First-principles data

1. clean Ru(0001), surface Ru atom (bonded to 9 Ru, and to 2 C of the adsorbate; 0.1 Å above the adsorbate-free surface's top heavy atom) beside intact adsorbed CoCp2, coverage 0.99 × 10¹⁴ cm⁻²: PBEsol ΔSCF on r2SCAN+rVV10 geometries (remark: its lab check passed, but had no case like this; may be in another magnetic state) core-level Ru 3d5/2 binding energy (from the Fermi level, calibrated to one measured line) 279.58 eV, core-level Ru 3d5/2 binding-energy shift (relative to the substrate's own line) -0.41 eV